DFT results

Compound & Case & Method & Remark & +1/0 trap level above the valence band edge of amorphous Si$_3$N$_4$ [eV] \\
\hline
a Si dangling bond (backed by three N) with P in place of the Si near the interface of SiO2 on Si3N4 (model 2) & 2.3 Å into the amorphous Si3N4 from interface 1 & TASK & one site in one model; one charge is only metastable; the glass itself may hold the carrier; the same calculation in HSE06 missed its lab check & -0.29 \\